Formula & Case & Method & Remark & Result \\
\hline
low-cristobalite SiO$_2$(101) with 4.9 single silanol groups per square nanometre & reaction O-H* + SiH3(NiPr2) → O-SiH3* + HNiPr2 (first ligand exchange), 1.63 nm² cell & RPBE//r2SCAN+rVV10 & not checked against measurements & adsorption energy before reaction, E(adsorbed) − E(separated) 0.27 eV; reaction energy from separated reactants to separated products -0.70 eV; product-complex energy relative to the separated reactants (products adsorbed, not yet desorbed) -0.07 eV; desorption energy of the gas-phase product -0.64 eV \\
bare Cu(110) surface & reaction MoCl5 → MoCl4* + Cl* (dissociative adsorption), 1.08 nm² cell & r2SCAN+rVV10 & not checked against measurements & adsorption energy before reaction, E(adsorbed) − E(separated) -5.22 eV; reaction energy from separated reactants to product -5.73 eV; product energy referenced to the separated reactants, at the energetically preferred site found -5.97 eV \\
GaN(10$\bar{1}$0) with NH$_2$ and H coadsorbed on all surface Ga and N sites, respectively (one per site) & reaction N-GaMe2* + NH2 → N-GaMe(CH2)* + NH3 (hydrogen abstraction by a radical; following N-H* + GaMe3 → N-GaMe2* + CH4; the grafted Ga is bonded to one N and one NH2 of the surface), 0.99 nm² cell & RPBE//r2SCAN+rVV10 & not checked against measurements; no other adsorption site was searched & E(pre-reaction complex) − E(surface) − E(gas-phase reactant) -0.02 eV \\
Si(111), with one Cl on each top Si atom & etch step (*Si)3SiCl + Cl(g) → (*Si)2SiCl2 + *Si• (Cl• breaking the Si-Si back bond), 1.15 nm² cell & rev-vdW-DF2//r2SCAN+rVV10 & not checked against measurements; without the halogen atom's spin-orbit coupling & E$_{ads}$ of the reactant prior to reaction (more negative = stronger binding) -0.40 eV; reaction energy relative to the separated reactants -0.46 eV \\
clean AlN(0001) (2×2) Al-adatom surface & reaction H2(g) → H* + H* (dissociative adsorption; H goes to the Al rest atom and H to the Al adatom) at an adatom and the nearest rest atom (bare Al and bare Al), 1.00 nm² cell & r2SCAN+rVV10 & not checked against measurements & E(pre-reaction complex) − E(surface) − E(gas-phase reactant) -0.31 eV; reaction energy ΔE (separated reactants → product) -1.49 eV \\
Si$_{0.5}$Ge$_{0.5}$(100)-(2×1) surface, each dimer atom capped by one H & etch step (*Ge)2(*SiH)GeF + HF(g) → (*Ge)(*SiH)GeF2 + *GeH (HF breaking the Ge-Ge back bond), 1.22 nm² cell & ωB97M-V//r2SCAN+rVV10 & not checked against measurements; one random arrangement of the alloy & E$_{ads}$ of the reactant prior to reaction (more negative = stronger binding) -0.53 eV; reaction energy relative to the separated reactants -0.02 eV \\
clean anatase TiO$_2$(101) & etch step CHF3(g) → CHF2 (on 1 O and 1 Ti) + F (on 1 Ti) (CHF3 breaking its C-F bond), 1.16 nm² cell & ωB97M-V//r2SCAN+rVV10 & not checked against measurements & E$_{ads}$ of the reactant prior to reaction (more negative = stronger binding) -0.51 eV; reaction energy relative to the separated reactants -1.30 eV \\
bare monoclinic HfO2(001) & etch step CCl4(g) → CCl3 (near the surface, with no covalent bond to it) + Cl (on 2 Hf), where the CCl3 is held as a cation (CCl4 breaking its C-Cl bond), 1.06 nm² cell & rev-vdW-DF2//r2SCAN+rVV10 & not checked against measurements; the surface is metastable, as it has a lower form & E$_{ads}$ of the reactant prior to reaction (more negative = stronger binding) -0.50 eV \\
NH$_2$/NH-terminated β-Si$_3$N$_4$(0001) (6.0 and 6.0 nm⁻², respectively) & reaction N-SiH2I* + H → N-SiHI* + H2 (hydrogen abstraction by a radical; following N-H* + SiH2I2 → N-SiH2I* + HI; the grafted Si is bonded to one NH of the surface), 1.50 nm² cell & HSE06-D3(BJ)//r2SCAN+rVV10 with a CCSD(T) cluster correction & not checked against measurements; no other adsorption site was searched & E(pre-reaction complex) − E(surface) − E(gas-phase reactant) 0.01 eV \\
fluorinated α-Al$_2$O$_3$ (0001) surface with an F coverage of 15.3 nm⁻² & ligand transfer F* + SiCl2(CH3)2 → Cl* + SiFCl(CH3)2, which hands Cl to a top Al atom (originally bonded to 3 O and 3 F), 1.37 nm² cell & RPBE//r2SCAN+rVV10 & not checked against measurements & E$_{ads}$ of the reactant prior to reaction (more negative = stronger binding) 0.18 eV; reaction energy from the separated reactants to the separated products, in the surface's lowest form found 0.89 eV \\
amorphous InGaZnO$_4$ (6.9 OH/nm²) & etch step *Ga + *OH + HI(g) → *Ga-I + H2O(g) (HI turning OH into H2O, with its I going to Ga), 1.16 nm² cell & HSE06-D3(BJ)//r2SCAN+rVV10 & not checked against measurements; one patch of a glass that a learned potential made; the surface is metastable, as it has a lower form & E$_{ads}$ of the reactant prior to reaction (more negative = stronger binding) -0.55 eV; reaction energy from the separated reactants to the separated products -1.17 eV; final-state energy before desorption, relative to the separated reactants -1.84 eV; desorption energy of the volatile product 0.67 eV \\
4H-SiC(0001) with single-bilayer steps and hydrogen passivation everywhere but the reaction site & reaction Al(CH3)3(g) → Al(CH3)2* + CH3* (dissociative adsorption) at two neighbouring atoms of a step's edge (bare C and bare C), 2.62 nm² cell & r2SCAN+rVV10 & not checked against measurements & adsorption energy before reaction, E(adsorbed) − E(separated) -0.49 eV; reaction energy from separated reactants to product -3.18 eV \\